Relaxed structures from a DFT study of interstitial O at the coincidence interface of C54 TiSi2(001) with two sheets of graphene

They can include metastable forms and reference structures, such as a clean host or a free molecule. Learned potentials proposed many of the starting structures, and made any amorphous part.

A slab (C48OSi42Ti21), relaxed in r2SCAN+rVV10 with the first 33 atoms held:
112
Lattice="7.103 4.1253 0 -7.1453 4.1253 0 0 0 32.85" pbc="T T F"
C 0.373 1.12 9.804
C -0.817 1.809 9.791
C 1.558 1.809 9.846
C -0.826 3.184 9.804
C 1.55 3.184 9.85
C 3.924 3.184 9.816
C -2.015 3.872 9.819
C 0.36 3.873 9.82
C 2.735 3.872 9.849
C 5.109 3.873 9.774
C -2.023 5.246 9.799
C 0.351 5.247 9.805
C 5.1 5.247 9.793
C -3.213 5.934 9.832
C -0.837 5.934 9.768
C -0.845 7.309 9.757
C 0.34 7.997 9.791
C -3.199 3.184 9.867
C -4.39 3.873 9.879
C -4.398 5.246 9.863
C 2.726 5.246 9.866
C 1.536 5.935 9.852
C 3.912 5.934 9.851
C 1.527 7.309 9.851
Ti 0.351 2.51 13.166
Si -1.908 3.836 13.214
Si 2.838 3.839 13.213
Si -4.543 5.298 13.215
Si 0.211 5.307 13.21
Si 4.976 5.291 13.208
Ti -2.051 6.631 13.166
Ti 2.7 6.632 13.16
Si 0.426 7.975 13.204
C 0.284 1.129 6.478
C -2.099 2.503 6.483
C 0.276 2.503 6.482
C 2.651 2.503 6.495
C -3.288 3.192 6.497
C -0.913 3.192 6.478
C 1.461 3.192 6.492
C 3.836 3.192 6.484
C -5.671 4.566 6.491
C -3.296 4.566 6.494
C -0.922 4.566 6.474
C 1.453 4.566 6.491
C 3.828 4.566 6.486
C 6.202 4.566 6.466
C -4.486 5.254 6.498
C -2.111 5.254 6.477
C 0.263 5.254 6.477
C 2.638 5.254 6.497
C 5.013 5.254 6.476
C -2.12 6.628 6.47
C 0.255 6.628 6.473
C 2.63 6.628 6.501
C -0.934 7.317 6.463
C 1.44 7.317 6.491
Si 1.556 1.843 15.323
Si -0.86 3.172 15.325
Si 3.891 3.17 15.319
Ti -3.227 4.568 15.273
Ti 1.523 4.569 15.276
Ti 6.274 4.569 15.289
Si -0.844 5.964 15.324
Si 3.907 5.964 15.312
Si 1.491 7.301 15.315
Si -3.259 3.187 17.439
Ti -5.607 4.574 17.439
Ti -0.845 4.566 17.45
Ti 3.899 4.566 17.433
Si -3.2 5.946 17.443
Si 1.557 5.954 17.445
Si -0.804 1.827 17.454
Si 1.487 3.19 17.453
Si -0.894 7.309 17.451
Si -4.379 3.915 19.543
Si 2.668 5.211 19.55
Si 0.322 1.14 19.588
Ti -2.037 2.508 19.56
Ti 2.723 2.514 19.559
Si 0.374 3.894 19.609
Si 5.122 3.898 19.556
Si -2.075 5.236 19.563
Ti 0.328 6.623 19.573
Ti 2.692 6.615 21.614
Si -6.749 3.906 21.686
Si -1.977 3.912 21.677
Si 2.765 3.889 21.74
Si -4.453 5.246 21.689
Si 5.056 5.217 21.677
Ti -2.035 6.633 21.686
Ti 0.368 2.512 21.794
Si 0.304 5.255 21.762
Si -3.166 1.983 23.698
Si -5.493 3.275 23.724
Ti -3.186 4.614 23.784
Ti -0.792 0.53 23.86
Si 4 3.145 23.867
Si -0.913 3.198 23.946
Ti 1.524 4.529 23.908
Si -0.866 6.083 23.918
Si 1.617 1.72 23.95
Si 3.608 4.807 25.642
Si 0.907 6.38 25.779
Si -3.879 3.32 25.9
Ti -1.208 4.737 26.047
Ti 3.144 2.181 26.072
Si 0.843 0.866 26.215
Si -1.228 2.07 26.175
Ti 5.78 3.531 26.322
Si 0.973 3.469 26.377
O -2.279 6.093 26.992

A slab (C48Si42Ti21), relaxed in r2SCAN+rVV10 with the first 33 atoms held:
111
Lattice="7.103 4.1253 0 -7.1453 4.1253 0 0 0 32.85" pbc="T T F"
C 0.373 1.12 9.804
C -0.817 1.809 9.791
C 1.558 1.809 9.846
C -0.826 3.184 9.804
C 1.55 3.184 9.85
C 3.924 3.184 9.816
C -2.015 3.872 9.819
C 0.36 3.873 9.82
C 2.735 3.872 9.849
C 5.109 3.873 9.774
C -2.023 5.246 9.799
C 0.351 5.247 9.805
C 5.1 5.247 9.793
C -3.213 5.934 9.832
C -0.837 5.934 9.768
C -0.845 7.309 9.757
C 0.34 7.997 9.791
C -3.199 3.184 9.867
C -4.39 3.873 9.879
C -4.398 5.246 9.863
C 2.726 5.246 9.866
C 1.536 5.935 9.852
C 3.912 5.934 9.851
C 1.527 7.309 9.851
Ti 0.351 2.51 13.166
Si -1.908 3.836 13.214
Si 2.838 3.839 13.213
Si -4.543 5.298 13.215
Si 0.211 5.307 13.21
Si 4.976 5.291 13.208
Ti -2.051 6.631 13.166
Ti 2.7 6.632 13.16
Si 0.426 7.975 13.204
C 0.288 1.139 6.484
C -2.095 2.513 6.49
C 0.279 2.513 6.488
C 2.654 2.513 6.502
C -3.285 3.201 6.505
C -0.91 3.201 6.484
C 1.465 3.201 6.498
C 3.839 3.201 6.492
C -5.668 4.575 6.497
C -3.293 4.575 6.502
C -0.918 4.576 6.48
C 1.456 4.576 6.497
C 3.831 4.575 6.494
C 6.206 4.575 6.472
C -4.483 5.264 6.505
C -2.108 5.264 6.485
C 0.267 5.264 6.483
C 2.641 5.264 6.504
C 5.016 5.264 6.483
C -2.116 6.638 6.478
C 0.258 6.638 6.479
C 2.633 6.638 6.508
C -0.931 7.327 6.469
C 1.443 7.327 6.497
Si 1.554 1.84 15.325
Si -0.861 3.17 15.322
Si 3.89 3.169 15.322
Ti -3.227 4.566 15.273
Ti 1.523 4.568 15.279
Ti 6.272 4.567 15.285
Si -0.844 5.963 15.323
Si 3.909 5.964 15.314
Si 1.489 7.299 15.315
Si -0.806 1.824 17.449
Si -3.263 3.184 17.439
Ti -5.603 4.57 17.444
Ti -0.849 4.563 17.445
Ti 3.893 4.569 17.435
Si -3.198 5.947 17.446
Si 1.554 5.954 17.449
Si -0.898 7.309 17.449
Si 1.491 3.185 17.454
Si 5.115 3.89 19.546
Si 0.317 1.124 19.566
Ti -2.038 2.513 19.557
Ti 2.721 2.5 19.571
Si -4.379 3.898 19.565
Si 0.372 3.896 19.597
Si -2.083 5.22 19.562
Si 2.66 5.222 19.566
Ti 0.321 6.619 19.572
Ti 0.34 2.498 21.742
Si -6.75 3.904 21.66
Si -2.032 3.893 21.722
Si 2.775 3.886 21.744
Si -4.44 5.232 21.739
Si 0.266 5.242 21.748
Si 5.042 5.228 21.654
Ti -2.067 6.618 21.655
Ti 2.704 6.626 21.676
Si 3.852 5.765 23.747
Si 1.411 7.178 23.745
Ti -0.784 0.531 23.77
Si -0.792 3.331 23.847
Si 1.657 1.983 23.856
Si 4.032 3.258 23.896
Ti -3.226 4.601 23.916
Ti 1.532 4.584 23.919
Si -0.893 6.106 23.888
Si -5.916 4.492 25.642
Si -1.931 2.165 25.686
Ti 3.027 2.25 26.006
Ti 5.661 3.484 26.016
Ti -1.23 4.687 25.958
Si 3.103 4.859 26.087
Si 0.971 6.093 26.057
Si 0.958 3.584 26.428
Si -3.613 3.9 26.538
